First-principles data

Q: What does r2SCAN meta-GGA give for CoGe13Si17P in Pm, #6?
A: The Co 3d partial density of states at the Fermi level per eV per Co atom is 0.53, the Ge 4s partial density of states at the Fermi level per eV per Ge atom is 0.002, the Ge 4p partial density of states at the Fermi level per eV per Ge atom is 0.013, the Si 3p partial density of states at the Fermi level per eV per Si atom is 0.016 and the P 3p partial density of states at the Fermi level per eV per P atom is 0.25.

Q: What does r2SCAN+U give for magnesium titanium oxide (MgTi11O20) in Pm, #6?
A: The energy separation between the spin-up and spin-down valence band maxima is 0.18 eV and the energy of the other spin channel's band edge above the conduction band minimum is 0.02 eV.